Task: estimate the r2SCAN+rVV10 result for Y4IrTe2Se (P2/m).
Answer: formation enthalpy -1.5 eV/atom

Task: estimate the DFT-r2SCAN result for HfTiCoIr (F-43m).
Answer: net spin moment 0.4 μB/atom

Q: What does DFT-r2SCAN give for Ba2RhPt3As4 (P-4m2)?
A: The unscreened plasma frequency is 4.11 eV, the root-mean-square Fermi velocity is 4.99 ×10⁵ m/s, the product of electrical resistivity ρ and carrier mean free path λ is 15.7 ×10⁻¹⁶ Ω m², the ħω_p,min is 1.76 eV, the max. plasma freq. is 4.88 eV and the ρλ product along the best axis is 11.1 ×10⁻¹⁶ Ω m².

Q: What does DFT-r2SCAN give for LuZn3 (Pnma)?
A: The absorption cross section per unit volume of a small sphere in water from 400 to 700 nm is 14 μm²/μm³ and the absorption cross section per unit volume of a small sphere in water from 700 to 1350 nm is 4.4 μm²/μm³.